Calculated properties

amorphous SiO_x (x = 1.5) in a supercell of composition Si44O66, reaction Si-Si + H2O → Si-OH + H-Si of one molecule with one Si-Si bond, at the bond with the lowest transition state found by r2SCAN on r2SCAN+rVV10 geometries (remark: barely checked against measurements; the glass is a bond-switching model; probably about 0.2 eV too low, to judge by coupled cluster on molecules) -> transition-state energy above the molecule's lowest state beside the bond 1.35 eV
α-cristobalite SiO2(101) with 4.9 Q3 silanols (single Si-OH) per nm², reaction O-SiH2I* + O3 → O-SiHI(OOOH)* (oxidant's insertion; following O-H* + SiH2I2 → O-SiH2I* + HI; the grafted Si is bonded to one O of the surface), 1.63 nm² cell by r2SCAN+rVV10 (remark: not checked against measurements; one determinant describes ozone poorly) -> E_a from the adsorbed state 0.30 eV, energy of the transition state above the separated reactants -0.11 eV, ΔE‡_rev 3.70 eV, energetic span of the reaction path (largest rise from any state to a later one) 0.30 eV